Computed values

| Formula | Space group | Case | Method | Energy measured from that of the Pm ordering with an unlike-pair fraction of 38% [meV atom⁻¹] |
|---|---|---|---|---|
| Ga3AlN4 | Pm | Pm site ordering, fraction of unlike pairs = 42% | GFN1-xTB (tight binding) | -3.969 |
| GaAl3N4 | Cm | Cm order | DFT-r2SCAN | 0.859 |